Task: estimate the HSE06 result for NaK₃Cs₂H₄F₂ (No. 5) ((001) plane strained biaxially by +0.5%).
Answer: theoretical smallest direct gap 4.292 eV